Computed values

- hydrolytic cleavage of the silicon–oxygen bond of the SiO₂ model compound SiF₃-OSiF₃ facilitated by aqueous H₃PO₄, associative pathway, 3 additional explicit waters, etchant concentration 1 mol/L: r²SCAN-D4/SMD//B3LYP-D4 (remark: this method missed its lab check; in ωB97M-V/SMD it lies below a neighboring minimum, so is no barrier from that side) relative Gibbs energy of TS2 (2 H transfers, 25 °C, separated reactants = 0) -11.4 kJ/mol
- gas-phase dissociative ionization e⁻ + GaCl(NMe2)2 → GaCl(NMe2) + NMe2⁺ (rearranged) + 2 e⁻: B2GP-PLYP-D3(BJ)//ωB97X-D3(BJ) (remark: not checked against measurements) 0 K thermochemical threshold energy 8.89 eV
- oxygen vacancy (V_O) close to the interface of gallium-terminated GaAs(001) with HfO₂, 5.7 Å into the amorphous HfO2 from interface 2, the lower cation-terminated (001) face of GaAs against HfO2, at a site bonded to 3 Hf: HSE06 (remark: one site in one model; this method missed its lab check) isotropic hyperfine coupling constant A_iso of the 177Hf nucleus with the most spin density, charge state +1 238.9 MHz
- elementary step Al(CH₂CHCH₂)Cl* + * → AlCl* + CH₂CHCH₂* on Al-terminated Ni₂Al₃(101̄1): RPBE//rev-vdW-DF2 (remark: this method puts whole depositions too far uphill) ΔE of reaction with adsorbates at infinite separation -0.60 eV
- CH₃N(CH₂)CH₃(ads) → CH₃N(CH₂)CH₂(ads) + H(ads) on Al-terminated NiAl(100): rev-vdW-DF2 (remark: this method missed its lab check) activation energy from the adsorbed reactant 1.08 eV
- Os2Al3 (space group I4/mmm), free-standing 1.5 nm diameter [100] nanowire, 40 atoms per repeat, as Al24Os16: RPBE on rescaled r²SCAN geometries (remark: this method missed its lab check on elements' work functions) work function Φ 4.06 eV
- aqueous Si-Si bond oxidation reaction SiH₂(SiH₃)-SiH₃ + H₂O₂ (cluster model of silicon), with 4 extra water molecules treated explicitly, 1 mol L⁻¹ etchant, oxidation via a multistep mechanism: ωB97M-V/C-PCM//B3LYP-D4 (remark: this method missed its lab check; the change with temperature is unreliable) common logarithm of the transition-state theory (TST) rate per bond per second in 1 molar etchant at 80 °C -7.2
- α-Al₂O₃ (space group R3̄c), Ga_{Al}–V_{O}, total magnetic moment 0 μB for q = +2 and 1 μB for q = +1, metastable configuration at q = +1: HISS (remark: one charge is never the lowest (negative U)) ΔQ in the one-dimensional configuration coordinate diagram (+2/+1) 1.96 amu^½ Å, ΔR_max between charge states +2 and +1 0.17 angstrom
- amorphous WN with one W atom replaced by Ag, sample mean, one value per site: r2SCAN (remark: not checked against measurements; a learned potential made the glass; only 2 sites gave a value; sites were chosen for an easy hop of the host's atom) defect-pair binding energy with a neighbouring V_W (positive: attractive, negative: repulsive) 0.14 eV
- Cu atom replacing Mo at the coincident-lattice interface between tetragonal MoSi₂(110) and the Si-terminated (111) face of 3C-SiC, one impurity atom per 0.71 nm², near-coincidence match of 4:9 surface cells, in-plane rotation 0.1°, misfit accommodated by straining SiC -2% and -2.3%: PBEsol (remark: not checked against measurements; an idealized interface, with no sites tried inside the SiC) E_seg at the most stable segregation site, relative to a substitutional site in bulk MoSi₂ (negative if bound) -1.84 eV
- a single Pt adatom on Ir(110): RPBE (remark: the same calculation in r2SCAN+rVV10 missed its lab check on metal adatoms) adatom adsorption energy, E_ads = E(slab+atom) − E(slab) − E(atom) -5.177 eV
- adsorbate-free Mo(110) surface, ordered monolayer of the alcohol C8H18O (R-OH → RO* + ½ H2, R = octyl), molecules packed at 4.77 per nm², 1 to a cell: rev-vdW-DF2 (remark: not checked against measurements) SAM formation energy per molecule vs the unfunctionalized surface and gas-phase precursor (negative if exothermic) -2.23 eV, area-normalised energy of reaction between the uncoated substrate and the vapour (negative when exothermic) -10.7 eV/nm², bare-substrate work function 4.83 eV
- β-Ga₂O₃ (space group C2/m), In_{Ga}–V_{Ga}, charge -2, spin 1/2, on the Ga site with 4 O at a mean 1.84 Å and the Ga site with 6 O at a mean 2.00 Å, about Cs symmetry, nucleus: In with 6 O at 2.08 to 2.23 Å, part of the defect, 6.8 Å from the atom with the most spin: PBEsol on HSE06 geometries (remark: the isotropic part lacks core polarization) indium-115 isotropic HFC constant -1.42 MHz, anisotropic ¹¹⁵In hyperfine interaction constant b (A∥ = a + 2b) 0.11 MHz
- Cl-terminated Si₀.₅Ge₀.₅(100)-(2×1) with one Cl per dimer atom, etch step (*Ge)SiCl3 + H(g) → *Ge• + SiHCl3(g) (H• breaking the last Si-Ge back bond, from the Si side; once the site has reacted with 2 Cl2), at a site with one Si that starts bonded to Cl at 2.07, Cl at 2.07, Cl at 2.08, Cl at 2.69 and Ge at 2.55 Å, whose 2.55 Å bond breaks, 1.22 nm² cell: RPBE//r²SCAN+rVV10 (remark: not checked against measurements; includes the strain of a crowded layer; may include the relief of strain in an etched pit; one random arrangement of the alloy; other bonds change too) ΔE (separated reactants → separated products) -5.31 eV
- splitting of Hf(CH₂)* into Hf* and CH₂* on Si-terminated HfSi(210), indexed with b < c < a: harmonic transition-state theory on optB88-vdW//rev-vdW-DF2 (remark: the same calculation in rev-vdW-DF2 missed its lab check on barriers) log10 of the forward rate constant in s⁻¹ at 200 °C 1.8, log10 of the forward rate constant in s⁻¹ at 300 °C 3.6, log10 of the forward rate constant in s⁻¹ at 400 °C 4.8, log10 kb (s⁻¹ per site, unit coverages) at 300 °C 8.0
- Mo(110)/a-Al₂O₃/Mo(110) (+6.2 O/nm²), O atom (bonded to 3 Al at 1.75 to 1.94 Å; 2.4 Å from the defect's centre; 3.0 Å into the amorphous Al2O3 from the electrode's outer plane) at an O vacancy (1.2 Å outside the electrode's outer plane) in a stack: r²SCAN ΔSCF (remark: atoms' shifts narrowly missed their lab check; one small model of the interface; the stack has a lower, rebuilt form) O 1s core-level shift relative to the same atom in the defect-free structure -0.06 eV
- aqueous process that converts HCl + Al(OH)₂(OAlCl₂(H₂O))(H₂O) to AlCl₃(H₂O) + Al(OH)₃(H₂O), in pure water, 1 M undissociated molecules, continuum solvation only: r²SCAN-D4/SMD//B3LYP-D4 (remark: checked against only a few measurements) ΔG at 25 °C 17.6 kJ/mol
- surface step Rh(CH₂CHCHCH₂)* + O* → Rh* + CH₂CHCH(CH₂)O* on the Rh(100) surface: optB88-vdW//rev-vdW-DF2 (remark: the same calculation in rev-vdW-DF2 missed its lab check; an earlier saddle may be higher) activation barrier from reactants adsorbed at infinite separation 1.80 eV
- ordered Hf₀.₅Zr₀.₅O₂ (space group Pc), V_{O}–V_{Zr}, on the O sublattice with 2 Hf and 1 Zr neighbours, average bond length 2.11 Å, total magnetization 0 μB for q = +2 and 1 μB for q = +1, in a metastable structure at q = +2: DD-r²SCAN (remark: a lower electronic state was found; one vibration describes it poorly; such values missed their lab check) S (q = +2, from the q = +1 geometry) 25, effective harmonic phonon energy of the q = +2 potential energy curve in the +2/+1 configuration coordinate diagram 45 meV, S (q = +1, from the q = +2 geometry) 150, effective harmonic phonon energy of the q = +1 potential energy curve in the +2/+1 configuration coordinate diagram 35 meV
- wurtzite AlN with Zn on 8.33% of the cation sites and Ti on 8.33% of the cation sites, (0001) film at -1% biaxial strain, one quasi-random Al40Zn4Ti4N48 cell, lowest unconstrained path found for polarization reversal in 48 formula units: r²SCAN+rVV10 (remark: not checked against measurements) switching barrier Eb 87.7 meV per formula unit
- wurtzite GaN co-doped with Zn (8.33% of cation sites) and Zr (8.33% of cation sites), ε = -2% (biaxial), (0001) film, Ga₄₀Zn₄Zr₄N₄₈ SQS supercell, collective wurtzite-to-wurtzite inversion via the layered-hexagonal geometry: r2SCAN (remark: the same calculation in r2SCAN+rVV10 missed its lab check; real films switch at far lower fields) intrinsic switching field from the maximum slope of the energy path, forward 42.9 MV/cm, intrinsic coercive field from the maximum slope of the switching path, backward 42.0 MV/cm
- Ni(CO)4 adsorbed on Ni/Si-terminated NiSi(111) precovered with 4.3 I per nm², 1.16 nm² cell: optB88-vdW//rev-vdW-DF2 (remark: the same calculation in rev-vdW-DF2 missed its lab check on clean surfaces; an adsorbed state may be short-lived; it binds differently on the clean surface) weakening of adsorption relative to the clean surface (positive if weaker) 0.57 eV
- gas-phase ion-pair formation e⁻ + HfF2(NMe2)2 → HfF2(NMe2)⁻ + NMe2⁺ (rearranged) + e⁻: PBE0-D3(BJ)//ωB97X-D3(BJ) (remark: not checked against measurements) 0 K thermochemical threshold energy 9.12 eV
- Ru2Al3 (space group I4/mmm), Re migration by the vacancy mechanism, on Ru's site, paired with a vacancy of Ru: RPBE on r²SCAN geometries (remark: the same calculation in r2SCAN missed its lab check) extrinsic diffusion activation energy (fixed vacancy concentration) 2.57 eV